Calculated properties

compound; system; functional; remark; substrate work function before coating [eV]
bare Al(111); ordered monolayer of the phosphonic acid C11H23O3P (R-PO(OH)2 → RPO3H* + ½ H2, R = undec-10-enyl), 4.15 molecules per nm², 2 per cell; BEEF-vdW on rev-vdW-DF2 geometries; not checked against measurements; 4.27